First-principles data

## HF/H₃O⁺ attack on the Si-N bond of SiF₂-NH in the cyclic Si3N4 model cluster SiF₂NH(SiH₂NH)₃ in aqueous solution, 3 more waters included explicitly, 1 mol dm⁻³ etchant with its components already associated, proceeds associatively
ωB97M-V/C-PCM//B3LYP-D4 results
remark: this method missed its lab check; in ωB97M-V/SMD it lies below a neighboring minimum, so is no barrier from that side
ΔG of TS2 vs. separated reactants (H transfer, 25 °C): -8.2 kJ mol⁻¹

## the aqueous cleavage of the Ge-O bond of Ge(OGeH3)2(OH)-OGeH3 (a cluster model of GeO2) by HF2⁻, 3 further explicit waters, etchant at 1 mol/L, associative path
ωB97M-V/C-PCM//B3LYP-D4 results
remark: this method missed its lab check; the vibrations don't confirm a saddle
ΔG of TS2 vs. separated reactants (H transfer, 25 °C): 11.6 kJ mol⁻¹

## NH₃-aided aqueous reaction of water with the SiGe model cluster Ge(SiH₃)₂(OH)-SiH₃ that breaks the Ge–Si bond, associative attack at 1 molar etchant, with 3 more water molecules included explicitly
r²SCAN-D4/SMD//B3LYP-D4 results
remark: this method missed its lab check; no saddle was found, so a constrained structure stands in for it
Gibbs free energy change ΔG on going from the separated reactants to the second TS (Ge–Si scission) at 25 °C: 114.3 kJ mol⁻¹

## water-induced Si–C bond rupture in a low-κ organosilicate modeled as a Si(CH₃)(OH)₂-CH₃ cluster in aqueous solution, explicit solvation +3 H2O, pure water, dissociative mechanism
ωB97M-V/C-PCM//B3LYP-D4 results
remark: this method missed its lab check; no saddle was found, so a constrained structure stands in for it
Gibbs free energy change ΔG on going from the separated reactants to the second TS (Si–O bond formation) at 25 °C: 115.4 kJ mol⁻¹